When TiSSe (P3m1) is calculated with optB88-vdW, the density of states within about 0.2 eV of the Fermi level is 0.194 states/eV per atom, the mean Fermi velocity is 3.136 10⁵ m/s, the shear modulus (Hill average) is 26.32 GPa, the Young's modulus (Hill average) is 64.67 GPa, the elastic constant C11 is 125.9 GPa and the elastic constant C12 is 28.78 GPa.